Relaxed structures from a DFT study of a free-standing 0.43 nm diameter [001] nanowire of TiSi2 (Fddd); with a the shortest axis and c the longest, 9 atoms per repeat

They can include metastable forms, forms that only their symmetry keeps from distorting, and reference structures, such as a clean host or a free molecule. Many lattices were held, and may come from another functional.

A wire (6 Si and 3 Ti atoms), relaxed in PBEsol:
9
Lattice="8.5245 0 0 0 15.1 0 0 -7.55 13.077" pbc="T F F"
Si 3.834 4.717 4.932
Si 2.132 2.99 4.974
Si 0.05 3.436 5.984
Ti 4.382 2.621 6.053
Ti 1.937 5.181 6.47
Si 6.483 3.419 7.239
Si 4.255 4.671 7.412
Si 2.264 2.879 7.502
Ti 0.235 4.06 8.279

A wire (6 Si and 3 Ti atoms), relaxed in r2SCAN:
9
Lattice="8.5245 0 0 0 15.1 0 0 -7.55 13.077" pbc="T F F"
Si 3.664 4.021 4.723
Si 2.031 2.53 5.687
Ti 4.513 2.404 6.334
Ti 1.974 5.024 6.303
Si 8.13 5.252 6.415
Si 6.456 3.819 6.911
Si 4.337 4.774 7.148
Ti 0.305 3.031 7.339
Si 2.689 3.12 7.987

A wire (6 Si and 3 Ti atoms, spin-polarized), relaxed in r2SCAN:
9
Lattice="8.5245 0 0 0 15.1 0 0 -7.55 13.077" pbc="T F F"
Si 3.763 3.993 4.724
Si 2.168 2.368 5.626
Ti 1.9 4.867 6.222
Ti 4.598 2.4 6.38
Si 8.018 5.398 6.535
Ti 0.291 3.074 7.132
Si 4.252 4.822 7.065
Si 6.409 3.994 7.217
Si 2.699 3.059 7.946
